DFT results

We ran DFT (PBEsol) on Au (pressurized to 6 GPa) and found that its electronic DOS in a window of about ±0.2 eV centered on the Fermi energy is 0.278 states/eV per atom, its mean carrier speed at the Fermi energy is 13.50 10⁵ m/s and its melting point is 1417 K. Experimentally, Au (ccp, Fm-3m) at ambient pressure has a melting point of 1063 °C, or 1336 K. We ran DFT (PBEsol) on hexagonal CsAuO2 in P6_3/mmc, #194 and found that its electronic DOS in a window of about ±0.2 eV centered on the Fermi energy is 0.432 states/eV per atom. When orthorhombic InBPSb in Pmm2, #25 is calculated with DFT (PBE), the electronic DOS in a window of about ±0.2 eV centered on the Fermi energy is 0.448 states/eV per atom and the mean carrier speed at the Fermi energy is 6.652 10⁵ m/s. When tetragonal CoPt2NiAl4 in I4mm, #107 (-1% (001) biaxial strain) is calculated with DFT (PBEsol), the electronic DOS in a window of about ±0.2 eV centered on the Fermi energy is 0.471 states/eV per atom, the near-EF spin polarization is 7.11 %, the largest atomic spin magnetic moment is 0.223 μB, the E_strain is 1.293 meV atom⁻¹ and the mean in-plane stress (negative in compression) is -1.103 GPa. When hexagonal W2MoC3 in P-6m2, #187 is calculated with PW91, the electronic DOS in a window of about ±0.2 eV centered on the Fermi energy is 0.177 states/eV per atom. When monoclinic TaW2SiGe5 in Cm, #8 is calculated with DFT (PBEsol), the electronic DOS in a window of about ±0.2 eV centered on the Fermi energy is 0.316 states/eV per atom. When trigonal MoReSSe3 in P3m1, #156 is calculated with PBE+D3(BJ), the electronic DOS in a window of about ±0.2 eV centered on the Fermi energy is 0.589 states/eV per atom. When hexagonal TiNbN2 in P-6m2, #187 (pressurized to 4 GPa) is calculated with r2SCAN meta-GGA, the electronic DOS in a window of about ±0.2 eV centered on the Fermi energy is 0.450 states/eV per atom and the mean carrier speed at the Fermi energy is 3.686 10⁵ m/s. When cubic TiRuCoNi in F-43m, #216 is calculated with DFT-LDA, the electronic DOS in a window of about ±0.2 eV centered on the Fermi energy is 1.010 states/eV per atom, the mean carrier speed at the Fermi energy is 1.517 10⁵ m/s, the near-EF spin polarization is -44.98 % and the largest atomic spin magnetic moment is 1.641 μB. When trigonal In2PbGeO4 in P-3m1, #164 (pressurized to 4 GPa) is calculated with PBE+D3, the electronic DOS in a window of about ±0.2 eV centered on the Fermi energy is 0.365 states/eV per atom. We ran LDA+SOC on tetragonal TiNbC2 in P4/mmm, #123 and found that its electronic DOS in a window of about ±0.2 eV centered on the Fermi energy is 0.330 states/eV per atom and its mean carrier speed at the Fermi energy is 6.119 10⁵ m/s. When ScSbSeTe2 in R3m is calculated with LDA (VWN) (remark: doubtful), the electronic DOS in a window of about ±0.2 eV centered on the Fermi energy is 0.023 states/eV per atom. When Ta2RuCu in P4mm is calculated with DFT (PBEsol), the electronic DOS in a window of about ±0.2 eV centered on the Fermi energy is 0.486 states/eV per atom, the mean carrier speed at the Fermi energy is 3.954 10⁵ m/s, the Drude plasma energy ħω_p averaged over directions is 3.956 eV, the basal-plane Drude plasma energy ħω_p is 4.167 eV, the Drude ħω_p (c-axis component) is 3.495 eV and the ρ0λ averaged over transport directions is 14.27 10⁻¹⁶ Ω m². When orthorhombic AuSn8Sb in C222, #21 is calculated with r2SCAN meta-GGA (remark: doubtful: the k-mesh, or the interpolation on it, may be too coarse), the electronic DOS in a window of about ±0.2 eV centered on the Fermi energy is 0.502 states/eV per atom. We ran r2SCAN meta-GGA on tetragonal SnSb in P4/mmm, #123 (uniaxially strained by +0.75% along [110]) and found that its electronic DOS in a window of about ±0.2 eV centered on the Fermi energy is 0.517 states/eV per atom, its E_strain is 0.081 meV atom⁻¹ and its uniaxial stress (+ tensile, − compressive) is 0.158 GPa. We ran r2SCAN meta-GGA on MoSi2-type Hf2Cu in I4/mmm (-1.6% biaxial strain in the (001) plane) and found that its electronic DOS in a window of about ±0.2 eV centered on the Fermi energy is 0.450 states/eV per atom, its mean carrier speed at the Fermi energy is 4.200 10⁵ m/s, its E_strain is 5.511 meV atom⁻¹ and its mean in-plane stress (negative in compression) is -2.921 GPa. When hexagonal Au4InGe in P-6m2, #187 is calculated with DFT (PBEsol), the electronic DOS in a window of about ±0.2 eV centered on the Fermi energy is 0.325 states/eV per atom. When orthorhombic Sn3Ge5C2 in Imm2, #44 is calculated with revTPSS (remark: doubtful: the k-mesh, or the interpolation on it, may be too coarse), the electronic DOS in a window of about ±0.2 eV centered on the Fermi energy is 0.162 states/eV per atom. We ran DFT (PBE) on Ge (remark: doubtful) and found that its electronic DOS in a window of about ±0.2 eV centered on the Fermi energy is 0.031 states/eV per atom. When MoNbAg2Al4 in Pmm2 (-2.4% biaxial strain in the (100) plane) is calculated with DFT (PBE), the electronic DOS in a window of about ±0.2 eV centered on the Fermi energy is 0.615 states/eV per atom. When trigonal SnGeSe4 in P-3m1, #164 (uniaxially strained by -1.2% along [0001]) is calculated with rev-vdW-DF2, the electronic DOS in a window of about ±0.2 eV centered on the Fermi energy is 0.245 states/eV per atom, the E_strain is 0.271 meV atom⁻¹ and the uniaxial stress (+ tensile, − compressive) is -0.259 GPa. When rhombohedral NiCu3 in R-3m, #166 (+0.5% (0001) biaxial strain) is calculated with DFT (PBE), the electronic DOS in a window of about ±0.2 eV centered on the Fermi energy is 0.539 states/eV per atom, the mean carrier speed at the Fermi energy is 5.265 10⁵ m/s and the E_strain is 0.263 meV atom⁻¹. When orthorhombic In4SbBi3 in Amm2, #38 is calculated with DFT (PBEsol), the electronic DOS in a window of about ±0.2 eV centered on the Fermi energy is 0.287 states/eV per atom. We ran DFT (PBEsol) on tetragonal TiIrCo2 in P4/mmm, #123 and found that its electronic DOS in a window of about ±0.2 eV centered on the Fermi energy is 1.067 states/eV per atom and its mean carrier speed at the Fermi energy is 3.090 10⁵ m/s.